Computed values

At the r2SCAN+rVV10 level, the (10-13) Cl6HgRe surface in P-31c shows a surface energy per unit area of 0.27 J/m2.
According to r²SCAN, the (01-11) Fe6Ga2Nb3Zr surface in P3m1 has a surface energy per unit area of 2.43 J/m2.
According to r²SCAN, a (001) slab of RbPO3 (rubidium metaphosphate) in P21/c has a surface energy per unit area of 0.26 J/m2.
At the r²SCAN level, the (010) CrFe2P3 surface in Pnma shows a surface energy per unit area of 1.48 J/m2.
According to r²SCAN, the (112) surface of LaMn2Ge2H in I4mm has a surface energy per unit area of 0.79 J/m2.
According to r²SCAN, the (010) Ag4O5Te surface in P-1 has a surface energy per unit area of 0.49 J/m2.
According to r²SCAN, the (100) MgO4Zn3 surface in Pm-3m has a surface energy per unit area of 0.90 J/m2.
At the r²SCAN level, the (110) B6Co20Ni3 surface in Fm-3m shows a surface energy per unit area of 2.58 J/m2.
According to GGA-PBEsol, a (101) slab of ZnGa2S4 (zinc thiogallate) in P-42m (remark: may be polar) has a surface energy per unit area of 0.73 J/m2.
At the GGA-PBEsol level, the (10-12) BeMn6Nb4Ni surface in P-3m1 (NM calculation) shows a surface energy per unit area of 3.36 J/m2.
At the r²SCAN level, the (10-11) surface of La3Cu2In3 in P-62m shows a surface energy per unit area of 0.95 J/m2.
According to r2SCAN+rVV10, the (0001) Mo2S7 surface in P3 has a surface energy per unit area of 0.14 J/m2.